At the ωB97X-D3(BJ) level, gaseous ScCl3(AsH3)⁻ (doublet, anion of: (arsine)trichloroscandium) shows a largest Cl-Sc-Cl angle of 127 degrees.